Simulation summary

W3Ru in Fm-3m by PBEsol -> average volume per atom 15.2 A^3/atom
InSiTe3 in P-31m, biaxially strained by +0.8% in the (0001) plane by MACE-MPA-0+D3(BJ) (machine-learned potential) -> average volume per atom 31.1 A^3/atom
TiSiC2 in P-4m2, uniaxial strain ∥ [110]: -1.5% by LDA -> average volume per atom 11.4 A^3/atom
CaLaIn4 in Imm2, uniaxial strain ∥ [100]: -2% by r²SCAN+D3(BJ)-ATM -> average volume per atom 27.3 A^3/atom
ZrTi2B6 in R-3m by PBEsol -> average volume per atom 9.0 A^3/atom
ZrTaSi2 in P2_1/m by HSE06 -> average volume per atom 16.2 A^3/atom
MgZnSeTe in R3m, -1.6% biaxial strain in the (0001) plane by r2SCAN -> average volume per atom 27.0 A^3/atom
NbPdGa in P-6m2 by HSE06 -> average volume per atom 15.7 A^3/atom
Mn3HgS2Te2 in P3m1 by PET-OMat-S (machine-learned potential) (remark: not the ground state) -> average volume per atom 27.8 A^3/atom
Ca4ZnO5 in I4 by HSE06 -> average volume per atom 13.1 A^3/atom
In3Al3Sb2As4 in P3m1, at 3 GPa by HSE06 -> average volume per atom 26.5 A^3/atom
Bi3AsSe6 in R3m by LDA -> average volume per atom 25.7 A^3/atom
ZnHgS2 in Pmn2_1 by PBEsol+D3(BJ) -> average volume per atom 21.1 A^3/atom
rubidium dibromoiodate in P6_3/mmc by vdW-DF3-opt1 -> average volume per atom 51.1 A^3/atom
Zr2CuP in Amm2 by r2SCAN -> average volume per atom 17.1 A^3/atom
PbSn2ZnTe4 in C2/m by PET-MAD-S 1.6 (machine-learned potential) -> average volume per atom 30.7 A^3/atom